First-principles data

Crystal	Case	Functional	Bond length B-F (at the defect) [Å]	Net spin moment [μB]
GaN (gallium(III) nitride)	F-B pair (Fᵢ–B_{Ga}), charge state 0, C1 symmetry, close to Cs	r²SCAN	1.382	1